{"compound": "K5AgSe3", "space_group": "P-62m", "system": "+1.5% biaxial strain in the (0001) plane, other dimensions held", "method": "PBE+D3(BJ)", "ΔE vs. the undeformed cell [meV atom⁻¹]": 2.715, "direction-averaged in-plane stress σip (positive for tension) [GPa]": 0.789}
{"compound": "Ge1 Si1 Ta1 Ti1", "space_group": "Pmm2", "system": "+1% uniaxial deformation along [010]", "method": "r2SCAN+rVV10", "density of states N(E) averaged over approximately EF ± 0.2 eV [states/eV per atom]": 0.483}